Task: estimate the DFT-HSE06 result for Bi substituting for Zr (Bi_Zr) (site 2 of 2) in zirconium chromium selenide Zr₃CrSe₆ [R3̄, rhombohedral] (1-in-9 replacement).
Answer: M_tot per cell 13.52 μ_B and maximum local spin moment 4.005 μ_B

Q: What does rev-vdW-DF2 give for Ga substituting for Pb (Ga_Pb) (site 1 of 2) in magnesium lead selenide MgPb₄Se₅ [C2/m, monoclinic] (1-in-12 replacement) (remark: doubtful)?
A: The M_tot per cell is 0.401 μ_B and the maximum local spin moment is 0.089 μ_B.

Task: estimate the GAM result for the neutral vanadium vacancy (Vac_V) in titanium vanadium oxide Ti₂VO₆ [P4₂/mnm, tetragonal] (supercell of 36 atoms) (remark: doubtful).
Answer: M_tot per cell 0.000 μ_B and maximum local spin moment 0.000 μ_B

Q: What does N12 give for a neutral Si vacancy in CeRuSiH [P4/nmm] (32-atom cell)?
A: The M_tot per cell is 5.642 μ_B and the maximum local spin moment is 0.777 μ_B.

Q: What does DFT-r2SCAN give for a neutral Cu interstitial in Cs3PdH5 [P4/mbm] (36-atom cell)?
A: The M_tot per cell is 1 μ_B and the maximum local spin moment is 0.153 μ_B.

Task: estimate the DFT-HSE06 result for Nb substituting for Mo (Nb_Mo) in molybdenum indium fluoride MoInF₆ [R3̄, rhombohedral] (1-in-4 replacement) (remark: doubtful: two programs disagree under PBEsol).
Answer: M_tot per cell 11 μ_B

Q: What does MS2 give for the neutral P vacancy (V_P) (next to 1 Al and 3 In) in indium aluminum phosphide In₂AlP₃ [C222, orthorhombic] (supercell of 24 atoms) (remark: doubtful: the moment doesn't fit the electron count, so bands are partly filled on this k-mesh)?
A: The M_tot per cell is 0.630 μ_B and the maximum local spin moment is 0.096 μ_B.

Q: What does r²SCAN+D3(BJ) give for Cs substituting for Ba (Cs_Ba) (12-fold site) in barium strontium tantalum oxide Ba₃SrTa₂O₉ [P3̄m1, trigonal] (16.7% Cs substitution)?
A: The M_tot per cell is 1 μ_B and the maximum local spin moment is 0.110 μ_B.

Q: What does AM05 give for a neutral Cu interstitial in YGaAl6N8 [P-42m] (32-atom cell) (remark: doubtful)?
A: The M_tot per cell is 0.007 μ_B and the maximum local spin moment is 0.000 μ_B.

Q: What does DFT-PBEsol give for Se substituting for Bi in Sr2ZnNBi [P21/m] (1 in 6) (remark: doubtful: it relaxed to a cell whose proportions differ from the given one's by over 8%)?
A: The M_tot per cell is 0.074 μ_B and the maximum local spin moment is 0.001 μ_B.

Q: What does DFT-r2SCAN give for Sc substituting for Ge (Sc_Ge) in beta-Ge₃N₄ [P6₃/m, hexagonal] (1-in-12 replacement)?
A: The M_tot per cell is 1 μ_B and the maximum local spin moment is 0.304 μ_B.

Q: What does DFT-HSE06 give for Hf substituting for Sc (Hf_Sc) in ScMnAsO [P4/nmm, tetragonal] (1-in-8 replacement) (remark: doubtful)?
A: The M_tot per cell is 30.77 μ_B.

Q: What does DFT (LDA) give for the neutral Br vacancy (V_Br) (site 4 of 6) in cesium lithium yttrium bromide CsLi₂YBr₆ [P1, triclinic] (supercell of 30 atoms)?
A: The M_tot per cell is 1 μ_B and the maximum local spin moment is 0.634 μ_B.

Task: estimate the DFT-r2SCAN result for the neutral Zn vacancy (V_Zn) (site 2 of 3) in magnesium zinc oxide MgZn₆O₇ [Imm2, orthorhombic] (supercell of 28 atoms).
Answer: M_tot per cell 2 μ_B and maximum local spin moment 0.381 μ_B

Task: estimate the DFT-r2SCAN result for Ga substituting for Cd in Cu2CdSiS4 [Pmn21] (1 in 4).
Answer: M_tot per cell 1 μ_B and maximum local spin moment 0.244 μ_B

Q: What does DFT-PBEsol give for Mn substituting for Mg (Mn_Mg) (3-fold site) in low-pressure Mg₃BN₃ (1-in-24 replacement) (remark: doubtful: the moment doesn't fit the electron count, so bands are partly filled on this k-mesh)?
A: The M_tot per cell is 4.834 μ_B and the maximum local spin moment is 3.713 μ_B.

Task: estimate the DFT-r2SCAN result for the neutral Mg vacancy (V_Mg) (site 2 of 3) in magnesium cadmium zinc sulfide Mg₃CdZn₄S₈ [P3m1, trigonal] (supercell of 64 atoms) (remark: doubtful: the moment doesn't fit the electron count, so bands are partly filled on this k-mesh).
Answer: M_tot per cell 1.661 μ_B and maximum local spin moment 0.365 μ_B

Q: What does DFT-r2SCAN give for C substituting for Se (C_Se) in chalcopyrite CuAlSe₂ (3.12% C substitution) (remark: doubtful)?
A: The M_tot per cell is 0.308 μ_B and the maximum local spin moment is 0.137 μ_B.

Q: What does revTPSS give for Hg substituting for Al (Hg_Al) in Al₂CS [P4̄m2, tetragonal] (1-in-16 replacement)?
A: The M_tot per cell is 1 μ_B and the maximum local spin moment is 0.151 μ_B.

Q: What does DFT-r2SCAN give for Lu substituting for Sr (Lu_Sr) (7-fold site) in intermetallic Sr₄HgPb₂ [R3̄m, rhombohedral] (1-in-16 replacement) (remark: doubtful: the moment doesn't fit the electron count, so bands are partly filled on this k-mesh)?
A: The M_tot per cell is 0.556 μ_B and the maximum local spin moment is 0.058 μ_B.

Task: estimate the mBEEF result for Hg substituting for Ga (site 3 of 4) in Ga4Al3N5P2 [Cm] (1 in 8) (remark: doubtful).
Answer: M_tot per cell 0.000 μ_B and maximum local spin moment 0.000 μ_B

Task: estimate the DFT-HSE06 result for Cl substituting for O (Cl_O) in barium strontium ruthenium oxide Ba₂SrRuO₆ [R3̄, rhombohedral] (1-in-24 replacement) (remark: not the ground state).
Answer: M_tot per cell 9 μ_B and maximum local spin moment 1.808 μ_B

Task: estimate the DFT-r2SCAN result for In substituting for Ge (In_Ge) in orthorhombic perovskite ZnGeO₃ (1-in-8 replacement).
Answer: M_tot per cell 1 μ_B and maximum local spin moment 0.090 μ_B

Task: estimate the rVV10 result for the neutral C vacancy (V_C) (next to 2 C) in C₃Se₂Cl₄ [P2₁/m, monoclinic] (supercell of 36 atoms).
Answer: M_tot per cell 0.000 μ_B and maximum local spin moment 0.399 μ_B

Task: estimate the DFT-PBEsol result for Cr substituting for Ga (Cr_Ga) in rhombohedral LaGaO₃ (1-in-8 replacement).
Answer: M_tot per cell 3 μ_B and maximum local spin moment 2.407 μ_B

Task: estimate the DFT-PBEsol result for the neutral Cs vacancy (V_Cs) in cesium copper tin fluoride Cs₂Cu₃SnF₁₂ [R3̄m, rhombohedral] (supercell of 36 atoms) (remark: not the ground state; doubtful: the cell isn't fully relaxed).
Answer: M_tot per cell 4.576 μ_B and maximum local spin moment 0.621 μ_B

Task: estimate the DFT-r2SCAN result for Ag substituting for Ga (Ag_Ga) in wolframite-type GaTaO₄ (1-in-4 replacement).
Answer: M_tot per cell 2 μ_B and maximum local spin moment 0.821 μ_B

Task: estimate the r²SCAN+SOC result for Sr substituting for Rb (Sr_Rb) (12-fold site) in rubidium chromium hydride Rb₃CrH₆ [Fm3̄m, cubic] (1-in-12 replacement) (remark: doubtful: the moment doesn't fit the electron count, so bands are partly filled on this k-mesh).
Answer: M_tot per cell 11.74 μ_B, maximum local spin moment 2.990 μ_B and maximum on-site orbital magnetic moment (absolute value) 0.016 μ_B

Q: What does WC give for O substituting for F (O_F) in calcium nickel fluoride CaNiF₆ [R3̄, rhombohedral] (1-in-24 replacement)?
A: The M_tot per cell is 1 μ_B and the maximum local spin moment is 0.938 μ_B.

Q: What does DFT (LDA) give for Ga substituting for Sb (Ga_Sb) in americium antimonide AmSb [R3̄m, rhombohedral] (1-in-14 replacement)?
A: The M_tot per cell is 0.000 μ_B and the maximum local spin moment is 6.161 μ_B.

Q: What does DFT-r2SCAN give for Cu substituting for Ca in Ca4Al6O13 [I-43m] (1 in 8)?
A: The M_tot per cell is 1 μ_B and the maximum local spin moment is 0.694 μ_B.

Task: estimate the DFT-r2SCAN result for Fe substituting for Al (Fe_Al) in intermetallic Zr₂InAl [I4/mmm, tetragonal] (1-in-8 replacement) (remark: doubtful).
Answer: M_tot per cell 2.598 μ_B